N on S's site in free-standing monolayer GaS was studied in rev-vdW-DF2 (remark: such values missed their lab check), where its (+/0) thermodynamic transition level above the valence band edge equals -0.06 eV, its (+/0) thermodynamic transition level below the conduction band edge equals 2.49 eV, its (+1/0) charge transition level relative to the vacuum level equals -6.50 eV, its (0/-) thermodynamic transition level above the valence band edge equals 1.08 eV, its (0/-) thermodynamic transition level below the conduction band edge equals 1.35 eV and its (0/-1) charge transition level relative to the vacuum level equals -5.37 eV.
Within DD-RSH-CAM, In on Ge's site in GeSi3 in P-4m2 (an ordered alloy) (remark: may be too deep; this method missed its lab check) is found to have a (0/-) thermodynamic transition level above the valence band edge of 0.18 eV and a (0/-) thermodynamic transition level below the conduction band edge of 0.71 eV.
Within r2SCAN with HSE06 band edges, an interstitial B atom in α-quartz germanium oxide (remark: a lower state may be missing; not converged with the cell's size; the host's gap may be too narrow; the carriers probably lie mostly on the host's atoms; the guest may have taken a host atom's site) is found to have a (+/-) thermodynamic transition level above the valence band edge of 4.95 eV and a (+/-) thermodynamic transition level below the conduction band edge of 0.54 eV.
C at the Se site of monolayer GeSe in its puckered, phosphorene-type phase (free-standing) was studied in r2SCAN+rVV10 (remark: the carrier is lower when delocalised; such values missed their lab check), where its (+/0) thermodynamic transition level above the valence band edge equals -0.68 eV, its (+/0) thermodynamic transition level below the conduction band edge equals 2.29 eV and its (+1/0) charge transition level relative to the vacuum level equals -5.67 eV.
Within r2SCAN+rVV10 on r2SCAN geometries, an Mo atom inserted into amorphous TiO2 (cell average, taking the minimum-energy configuration from each cell) (remark: not checked against measurements; a learned potential made the glass; charge or spin leaves the guest in some cells) is found to have a (5+/4+) thermodynamic transition level above the valence band edge of 2.21 eV and a (4+/3+) thermodynamic transition level above the valence band edge of 2.42 eV.
Be on the Sn site in tetragonal rutile stannic oxide was studied in r2SCAN with HSE06 band edges (remark: the host's gap may be too narrow; the carriers probably lie mostly on the host's atoms), where its (2+/+) thermodynamic transition level above the valence band edge equals 0.82 eV and its (2+/+) thermodynamic transition level below the conduction band edge equals 2.03 eV.
Within DFT (r2SCAN), antisite Al on the N sublattice in 2H-aluminium nitride (lowest-energy configuration for each charge state) (remark: not checked against measurements) is found to have a (+/0) thermodynamic transition level above the valence band edge of 3.01 eV, a pressure coefficient of the (+1/0) transition level relative to the valence band maximum of 13 meV/GPa and a pressure derivative of the (+1/0) level depth below the conduction-band minimum of 29 meV/GPa.
molybdenum atom replacing hafnium in a free-standing 1T-HfSe2 monolayer was studied in r2SCAN+rVV10 + spin-orbit coupling (remark: a shallow level, mostly set by the cell's size; depends on the cell's size; such values missed their lab check), where its (0/-) thermodynamic transition level above the valence band edge equals 0.17 eV, its (0/-) thermodynamic transition level below the conduction band edge equals 0.62 eV and its (0/-1) charge transition level relative to the vacuum level equals -5.55 eV.